Simulation summary

Calculations on the reaction O-Ti(NMe2)3* + H2O → O-Ti(NMe2)2(OH)* + HNMe2 (co-reactant's ligand exchange; following O-H* + Ti(NMe2)4 → O-Ti(NMe2)3* + HNMe2; the grafted Ti is bonded to one O of the surface) on hydroxylated anatase TiO2(001), with 4.7 terminal OH per nm² (1.28 nm² cell) with transition-state theory on HSE06-D3(BJ)//r2SCAN+rVV10 (remark: r2SCAN+rVV10 missed its lab check on barriers; a barrierless path may exist; a higher saddle may lie on the way; a lower path may exist) yield a common logarithm of the rate constant in s⁻¹ for the adsorbed reactant to cross the barrier at 300 °C of 5.5 and a common logarithm of the rate constant in s⁻¹ for the adsorbed reactant to cross the barrier at 400 °C of 6.5.
Calculations on the reaction SiHCl* → Si* + HCl(g) (elimination from an adsorbed fragment; the group's Cl leaves with one of its own H atoms) bridging the two atoms of one dimer (Ge and Ge) on otherwise clean Si(001)-(2×1) with all first-layer atoms being Ge (2.36 nm² surface cell) with transition-state theory on rev-vdW-DF2//r2SCAN+rVV10 (remark: not checked against measurements; the products lie above the transition state) yield a lg(k/s⁻¹) at 400 °C of -1.7, a lg(k/s⁻¹) at 600 °C of 1.8, a lg(k/s⁻¹) at 800 °C of 4.0 and a lg(k/s⁻¹) at 1000 °C of 5.5.
With transition-state theory on ωB97M-V//r2SCAN+rVV10, we obtain for the reaction O-H* + AlMe3 → O-AlMe2* + CH4 (first ligand exchange) on hydroxylated (101) surface of α-cristobalite SiO₂, 4.9 OH nm⁻², all single silanols (1.63 nm² surface cell) (remark: r2SCAN+rVV10 missed its lab check on barriers) a common logarithm of the rate constant in s⁻¹ for the adsorbed reactant to cross the barrier at 400 °C of 9.2.
With transition-state theory on rev-vdW-DF2//r2SCAN+rVV10, we obtain for the reaction SiH3CH3(g) → SiH3* + CH3* (dissociative adsorption) at two neighbouring rebonded atoms at a step's foot (bare Si and bare Si) on stepped silicon (001)-(2×1) surface, rebonded SB edge structure, all other surface sites capped by H (4.73 nm² surface cell) (remark: r2SCAN+rVV10 missed its lab check on barriers) a common logarithm of the rate constant in s⁻¹ for the adsorbed reactant to cross the barrier at 800 °C of 6.9.
Calculations on the etch step *Ga + *AsH + HF(g) + HF(g) → *Ga-F + *AsH-H + HF(g) (HF splitting its H-F bond over Ga and AsH, with a second HF as the proton's relay) on GaAs(110), with one OH on each top Ga and one H on each top As (1.35 nm² surface cell) with transition-state theory on HSE06-D3(BJ)//r2SCAN+rVV10 (remark: not checked against measurements; the products lie above the transition state; the surface is metastable, as it has a lower form) yield a lg(k/s⁻¹) at 25 °C, reactant already adsorbed of -31.1, a lg(k/s⁻¹) at 250 °C, reactant already adsorbed of -12.0 and a lg(k/s⁻¹) at 600 °C, reactant already adsorbed of -1.9.
Calculations on the reaction N-H* + SiMe3(NHSiMe3) → N-SiMe2(NHSiMe3)* + CH4 (first ligand exchange) on β-Si3N4(0001) with 6.0 NH2 and 6.0 NH per nm² (1.50 nm² cell) with transition-state theory on HSE06-D3(BJ)//r2SCAN+rVV10 with a ωB97M-V cluster correction (remark: r2SCAN+rVV10 missed its lab check on barriers) yield a lg(k/s⁻¹) for passage over the barrier from the adsorbed state at 100 °C of -19.6, a lg(k/s⁻¹) for passage over the barrier from the adsorbed state at 200 °C of -13.0, a lg(k/s⁻¹) for passage over the barrier from the adsorbed state at 300 °C of -8.8 and a lg(k/s⁻¹) for passage over the barrier from the adsorbed state at 400 °C of -5.8.
Calculations on the reaction WF6 → WF5* + F* (dissociative adsorption) on (2×1)-O/Mo(110) with 1/2 ML of O at 3-fold sites (1.12 nm² surface cell) with transition-state theory on rev-vdW-DF2//r2SCAN+rVV10 (remark: r2SCAN+rVV10 missed its lab check on barriers; a structure isn't fully relaxed) yield a common logarithm of the rate constant in s⁻¹ for the adsorbed reactant to cross the barrier at 300 °C of 11.7 and a common logarithm of the rate constant in s⁻¹ for the adsorbed reactant to cross the barrier at 400 °C of 11.8.
Calculations on the etch step *ReF5 + *F → ReF6(g) (the Re is an adatom, and takes F from the terrace) on Re(0001) with 1.0 F/nm² on the terrace (1.05 nm² surface cell) with transition-state theory on r2SCAN+rVV10 (remark: not checked against measurements; a higher saddle may lie on the way; the products lie above the transition state) yield a log10[k(25 °C)/s⁻¹] for crossing the barrier of -7.6, a log10[k(250 °C)/s⁻¹] for crossing the barrier of 0.9 and a log10[k(600 °C)/s⁻¹] for crossing the barrier of 5.3.